First-principles data

Calculations on Sr₃HfTiO₇ (I4mm) ((110)-plane biaxial strain: +2.25%, cell clamped out of plane) with SevenNet-0 (machine-learned potential) yield a strain energy of 13.16 meV/atom and a ⟨σ∥⟩ (tension positive) of 6.268 GPa.
With PET-OMat-S (machine-learned potential), we obtain for Nb7Ge (I4/mmm) (+1.5% uniaxial strain along [110]) a strain energy of 1.120 meV/atom and a uniaxial tensile stress (negative in compression) of 1.302 GPa.
With r2SCAN meta-GGA, we obtain for MgAl2O4 (R3m) (-2.4% uniaxial strain along [11-20]) a strain energy of 5.170 meV/atom and a uniaxial tensile stress (negative in compression) of -7.419 GPa.
With rev-vdW-DF2, we obtain for ordered GaSe₀.₅S₀.₅ (Cm) (under uniaxial strain of -3% in the [100] direction) (remark: doubtful: it relaxed to a cell whose proportions differ from the given one's by over 8%) a strain energy of 3.765 meV/atom and a uniaxial tensile stress (negative in compression) of -1.720 GPa.
With r2SCAN meta-GGA, we obtain for zinc-blende Si₀.₅Ge₀.₅ (under uniaxial strain of -3.6% in the [001] direction) a strain energy of 10.37 meV/atom and a uniaxial tensile stress (negative in compression) of -4.205 GPa.
Calculations on ordered LaIr₂Ge₀.₅Si₁.₅ (P4̄m2) ((001)-plane biaxial strain: -3.6%, cell clamped out of plane) with r2SCAN meta-GGA yield a strain energy of 63.73 meV/atom and a ⟨σ∥⟩ (tension positive) of -17.13 GPa.
Calculations on NbRuCoPt (Pmmm) (biaxial ε∥ = +3%, (001) plane) with PET-OMat-S (machine-learned potential) yield a strain energy of 27.74 meV/atom and a ⟨σ∥⟩ (tension positive) of 9.574 GPa.
Calculations on MgHg3S4 (R3m) (+1.5% biaxial strain in the (11-20) plane) with GGA-PBEsol yield a strain energy of 2.811 meV/atom and a ⟨σ∥⟩ (tension positive) of 1.258 GPa.
With MACE-MPA-0+D3(BJ) (machine-learned potential), we obtain for SiP2O6F2 (P-3) (+0.75% biaxial strain in the (0001) plane) a strain energy of 0.534 meV/atom and a ⟨σ∥⟩ (tension positive) of 0.913 GPa.
Calculations on Ruddlesden-Popper Sr₂SnO₄ (I4/mmm) (under uniaxial strain of -2% in the [110] direction) with PET-OMAD-S (machine-learned potential) yield a strain energy of 2.751 meV/atom and a uniaxial tensile stress (negative in compression) of -3.006 GPa.
Calculations on Sr5Ag (P4/mmm) (+2% biaxial strain in the (100) plane, other dimensions held) with PET-MAD-S 1.6 (machine-learned potential) yield a strain energy of 4.755 meV/atom and a ⟨σ∥⟩ (tension positive) of 0.794 GPa.
With GGA-PBEsol, we obtain for Sr₂NiAuAl₄ (Amm2) (biaxial ε∥ = -1%, (001) plane) (remark: doubtful) a strain energy of 1.916 meV/atom.